At the r2SCAN level, TiIrGa (P-62m, #189) shows an opaque-surface solar absorptance α_sol of 45 %, a visible transmittance T_vis at a film thickness of 10 nm of 13 %, a bandwidth of hyperbolic dispersion of 0.00 eV and an average interband dielectric loss factor ε″ over the 800–2500 nm band of 16. According to r2SCAN, RbAg5Se3 (P4/nbm, #125) has an opaque-surface solar absorptance α_sol of 72 %, a visible transmittance T_vis at a film thickness of 10 nm of 57 %, a bandwidth of hyperbolic dispersion of 0.00 eV and an average interband dielectric loss factor ε″ over the 800–2500 nm band of 2.6. According to r2SCAN, CaAuSb (P6_3mc, #186) has an opaque-surface solar absorptance α_sol of 52 %, a visible transmittance T_vis at a film thickness of 10 nm of 14 %, a bandwidth of hyperbolic dispersion of 0.00 eV and an average interband dielectric loss factor ε″ over the 800–2500 nm band of 6.1. At the r2SCAN level, NaCuZrTe2S (C2/m, #12) shows an opaque-surface solar absorptance α_sol of 65 %, a visible transmittance T_vis at a film thickness of 10 nm of 36 %, a bandwidth of hyperbolic dispersion of 0.22 eV and an average interband dielectric loss factor ε″ over the 800–2500 nm band of 3.8. At the r2SCAN level, Ba2Rh4Si5 (Cmcm) shows an opaque-surface solar absorptance α_sol of 51 %, a visible transmittance T_vis at a film thickness of 10 nm of 24 %, a bandwidth of hyperbolic dispersion of 0.00 eV and an average interband dielectric loss factor ε″ over the 800–2500 nm band of 21. At the r2SCAN+rVV10 level, Tl8HgS4 (R-3m, #166) shows an opaque-surface solar absorptance α_sol of 62 %, a visible transmittance T_vis at a film thickness of 10 nm of 36 %, a bandwidth of hyperbolic dispersion of 0.00 eV and an average interband dielectric loss factor ε″ over the 800–2500 nm band of 4.0. According to r2SCAN, Ba2PtSn (P2_1/m, #11) has an opaque-surface solar absorptance α_sol of 57 %, a visible transmittance T_vis at a film thickness of 10 nm of 39 %, a bandwidth of hyperbolic dispersion of 0.00 eV and an average interband dielectric loss factor ε″ over the 800–2500 nm band of 18. At the r2SCAN+rVV10 level, Ba2Eu2Sb2O (I4/mmm, #139) shows an opaque-surface solar absorptance α_sol of 71 %, a visible transmittance T_vis at a film thickness of 10 nm of 50 %, a bandwidth of hyperbolic dispersion of 0.00 eV and an average interband dielectric loss factor ε″ over the 800–2500 nm band of 5.7. At the r2SCAN+rVV10 level, rock-salt lanthanum monoarsenide (Fm-3m, #225) shows an opaque-surface solar absorptance α_sol of 65 %, a visible transmittance T_vis at a film thickness of 10 nm of 47 % and an average interband dielectric loss factor ε″ over the 800–2500 nm band of 9.3. According to r2SCAN, RbCoH3 (P6_3/mmc, #194) has an opaque-surface solar absorptance α_sol of 74 %, a visible transmittance T_vis at a film thickness of 10 nm of 92 %, a bandwidth of hyperbolic dispersion of 1.55 eV and an average interband dielectric loss factor ε″ over the 800–2500 nm band of 0.23. At the r2SCAN+rVV10 level, Na2CuAuTe2 (P-6m2, #187) shows an opaque-surface solar absorptance α_sol of 72 %, a visible transmittance T_vis at a film thickness of 10 nm of 64 %, a bandwidth of hyperbolic dispersion of 0.00 eV and an average interband dielectric loss factor ε″ over the 800–2500 nm band of 4.3. At the r2SCAN level, theta-tantalum(III) nitride shows an opaque-surface solar absorptance α_sol of 60 %, a visible transmittance T_vis at a film thickness of 10 nm of 32 %, a bandwidth of hyperbolic dispersion of 0.00 eV and an average interband dielectric loss factor ε″ over the 800–2500 nm band of 6.3. At the r2SCAN level, Cr6RuSi (Pm-3) shows an opaque-surface solar absorptance α_sol of 38 %, a visible transmittance T_vis at a film thickness of 10 nm of 13 % and an average interband dielectric loss factor ε″ over the 800–2500 nm band of 59. According to r2SCAN, Sr4CaSi3 (I4/mcm) has an opaque-surface solar absorptance α_sol of 58 %, a visible transmittance T_vis at a film thickness of 10 nm of 24 %, a bandwidth of hyperbolic dispersion of 0.00 eV and an average interband dielectric loss factor ε″ over the 800–2500 nm band of 7.3. At the r2SCAN level, KBaBiPoO6 (P2_1/m, #11) shows an opaque-surface solar absorptance α_sol of 70 %, a visible transmittance T_vis at a film thickness of 10 nm of 77 %, a bandwidth of hyperbolic dispersion of 0.00 eV and an average interband dielectric loss factor ε″ over the 800–2500 nm band of 12. According to r2SCAN+rVV10, Sn3Te2S (C2/c, #15) has an opaque-surface solar absorptance α_sol of 37 %, a visible transmittance T_vis at a film thickness of 10 nm of 9 %, a bandwidth of hyperbolic dispersion of 0.00 eV and an average interband dielectric loss factor ε″ over the 800–2500 nm band of 28. According to r2SCAN, Ba3Al2Ge3 (Cmcm) has an opaque-surface solar absorptance α_sol of 53 %, a visible transmittance T_vis at a film thickness of 10 nm of 23 %, a bandwidth of hyperbolic dispersion of 0.00 eV and an average interband dielectric loss factor ε″ over the 800–2500 nm band of 13. At the r2SCAN+rVV10 level, Yb3SbBr3 (Pm-3m) shows an opaque-surface solar absorptance α_sol of 80 %, a visible transmittance T_vis at a film thickness of 10 nm of 70 % and an average interband dielectric loss factor ε″ over the 800–2500 nm band of 5.1. At the r2SCAN level, Tb2Mn3Cu9P7 (P-6, #174) shows an opaque-surface solar absorptance α_sol of 51 %, a visible transmittance T_vis at a film thickness of 10 nm of 22 %, a bandwidth of hyperbolic dispersion of 0.00 eV and an average interband dielectric loss factor ε″ over the 800–2500 nm band of 17. According to r2SCAN+rVV10, Sr2AgAs (Amm2) has an opaque-surface solar absorptance α_sol of 63 %, a visible transmittance T_vis at a film thickness of 10 nm of 36 %, a bandwidth of hyperbolic dispersion of 0.00 eV and an average interband dielectric loss factor ε″ over the 800–2500 nm band of 8.0. At the r2SCAN level, NaTl2Rh3O8 (R3m) shows an opaque-surface solar absorptance α_sol of 72 %, a visible transmittance T_vis at a film thickness of 10 nm of 69 %, a bandwidth of hyperbolic dispersion of 0.00 eV and an average interband dielectric loss factor ε″ over the 800–2500 nm band of 12. At the r2SCAN level, AgPt2Te3 (P-3m1, #164) shows an opaque-surface solar absorptance α_sol of 48 %, a visible transmittance T_vis at a film thickness of 10 nm of 17 %, a bandwidth of hyperbolic dispersion of 0.00 eV and an average interband dielectric loss factor ε″ over the 800–2500 nm band of 22. According to r2SCAN, CuAsSe (Pnma, #62) has an opaque-surface solar absorptance α_sol of 62 %, a visible transmittance T_vis at a film thickness of 10 nm of 34 %, a bandwidth of hyperbolic dispersion of 0.00 eV and an average interband dielectric loss factor ε″ over the 800–2500 nm band of 9.6. According to r2SCAN, SrAl2H2 (P-3m1, #164) has an opaque-surface solar absorptance α_sol of 58 %, a visible transmittance T_vis at a film thickness of 10 nm of 32 %, a bandwidth of hyperbolic dispersion of 0.00 eV and an average interband dielectric loss factor ε″ over the 800–2500 nm band of 6.0. At the r2SCAN+rVV10 level, Mg2SnBi (P1, #1) shows an opaque-surface solar absorptance α_sol of 48 %, a visible transmittance T_vis at a film thickness of 10 nm of 20 %, a bandwidth of hyperbolic dispersion of 0.00 eV and an average interband dielectric loss factor ε″ over the 800–2500 nm band of 15. According to r2SCAN, TmAgSi (P-62m, #189) has an opaque-surface solar absorptance α_sol of 51 %, a visible transmittance T_vis at a film thickness of 10 nm of 25 %, a bandwidth of hyperbolic dispersion of 0.00 eV and an average interband dielectric loss factor ε″ over the 800–2500 nm band of 20. At the r2SCAN level, NbCoZn2 (F-43m, #216) shows an opaque-surface solar absorptance α_sol of 41 %, a visible transmittance T_vis at a film thickness of 10 nm of 14 % and an average interband dielectric loss factor ε″ over the 800–2500 nm band of 37. According to r2SCAN+rVV10, Cu2Te2Se5 (C2/m, #12) has an opaque-surface solar absorptance α_sol of 51 %, a visible transmittance T_vis at a film thickness of 10 nm of 24 %, a bandwidth of hyperbolic dispersion of 0.00 eV and an average interband dielectric loss factor ε″ over the 800–2500 nm band of 21. At the r2SCAN+U level, WO2 (P42/mnm) shows an opaque-surface solar absorptance α_sol of 75 %, a visible transmittance T_vis at a film thickness of 10 nm of 68 %, a bandwidth of hyperbolic dispersion of 0.00 eV and an average interband dielectric loss factor ε″ over the 800–2500 nm band of 7.4. According to r2SCAN+rVV10, EuSn2P2 (R-3m, #166) has an opaque-surface solar absorptance α_sol of 54 %, a visible transmittance T_vis at a film thickness of 10 nm of 28 %, a bandwidth of hyperbolic dispersion of 0.00 eV and an average interband dielectric loss factor ε″ over the 800–2500 nm band of 15. According to r2SCAN, Ti2MoFe5B2 (P4/mbm, #127) has an opaque-surface solar absorptance α_sol of 39 %, a visible transmittance T_vis at a film thickness of 10 nm of 9 %, a bandwidth of hyperbolic dispersion of 0.00 eV and an average interband dielectric loss factor ε″ over the 800–2500 nm band of 27. According to r2SCAN+rVV10, Sr2CuAuSb2 (P-6m2, #187) has an opaque-surface solar absorptance α_sol of 57 %, a visible transmittance T_vis at a film thickness of 10 nm of 17 %, a bandwidth of hyperbolic dispersion of 0.00 eV and an average interband dielectric loss factor ε″ over the 800–2500 nm band of 4.2.